DFT results

Compound & Case & Method & Shortest bond length from Ta to the ligand's carboxyl O [Å] & Longest bond length from Ta to the ligand's carboxyl O [Å] & Shortest bond length from Ta to the ligand's amine N [Å] & Longest bond length from Ta to the ligand's amine N [Å] & Bond length from Ta to hydroxide [Å] & Bond length from Ta to water [Å] \\
\hline
neutral complex [Ta(C₁₀H₁₂N₂O₈)(OH)(H₂O)] in water & square antiprismatic, singlet, ligand bound by 2 amine N and 4 carboxyl O; ligand, in any protonation state: ethylenediaminetetraacetate & B3LYP-D4/C-PCM with no outer waters & 2.037 & 2.072 & 2.417 & 2.474 & 1.961 & 2.303 \\